TaCa$_{3}$O$_{6}$ (space group R$\bar{3}$) | DFT (r2SCAN) | mean Ca Bader volume 12.1 Å³ | mean Ta Bader volume 9.0 Å³ | mean O Bader volume 16.3 Å³
Li2Pb9(P4O13)2(P2O7)2 (space group P-1) | r2SCAN shifted to the HSE06 gap | principal refractive index at 589 nm (axis inclined 43° to c) 1.84 | n (λ = 589 nm, E at 24° to a) 1.85 | index of refraction at 48° to the b-axis for a wavelength of 589 nm 1.86
NiN$_{3}$O$_{9}$ (space group Ima2) | r2SCAN+U | bulk modulus K 25 GPa
W$_{3}$Ta$_{4}$Ti (space group Pmmm) | DFT (r2SCAN) | mean Ti Bader volume 10.9 Å³ | mean Ta Bader volume 16.3 Å³ | mean W Bader volume 19.8 Å³
Ga$_{2}$Rh$_{2}$Mg$_{3}$ (space group R$\bar{3}$m) | DFT (r2SCAN) | plasma energy 5.17 eV | root-mean-square Fermi velocity 6.26 ×10⁵ m/s | resistivity–mean free path product (ρλ) 12.7 ×10⁻¹⁶ Ω m² | lowest Drude plasma frequency 3.04 eV | highest plasma frequency ω$_{p}$ in any direction 5.96 eV | best-axis ρλ 10.4 ×10⁻¹⁶ Ω m²
Pu$_{2}$Cs$_{3}$O$_{7}$ (space group I4/mmm) | DFT (r2SCAN) | V/N 18.8 Å^3/atom
Li5VO4F (space group Cc) | r2SCAN+U | effective density of states in the valence band at 300 K 1.6e+21 cm⁻³ | E(VB) − E(VB−1) in the spin channel of the valence-band maximum 0.00 eV | energy spacing ΔE between the α- and β-spin valence-band tops 2.63 eV
FeZn$_{2}$TeO$_{6}$ (space group P1) | r2SCAN+U | elastic constant C$_{24}$ -5.6 GPa | elastic constant C$_{25}$ 8.2 GPa | elastic constant C$_{26}$ 4.9 GPa | elastic constant C$_{34}$ -1.7 GPa | elastic constant C$_{35}$ 10.4 GPa | elastic constant C$_{36}$ -1.3 GPa
Zn$_{3}$Ir$_{2}$Y$_{2}$ (space group C2/m) | DFT (r2SCAN) | D(E$_{F}$) 0.46 per eV per atom
SnKSe$_{3}$ (space group P$\bar{1}$) | r2SCAN+rVV10 | E_above_hull 24 meV per atom | cohesion energy 3.25 eV atom⁻¹ | density 4.29 g cm⁻³ | energy of formation including the spin-orbit interaction -0.752 eV atom⁻¹
TlLiCsSb (space group R3m) | r2SCAN shifted to the HSE06 gap with spin–orbit coupling | n$_{o}$(589 nm) 4.04 | refractive index along the c axis at 589 nm 3.21
Y2Au3Ga5 (space group Cmc21) | DFT (r2SCAN) | Y 4d PDOS at E$_{F}$ (states/eV/Y atom) 0.49 | Au 5d PDOS at E$_{F}$ (states/eV/Au atom) 0.066 | Ga 4s PDOS at E$_{F}$ (states/eV/Ga atom) 0.047 | Ga 4p PDOS at E$_{F}$ (states/eV/Ga atom) 0.25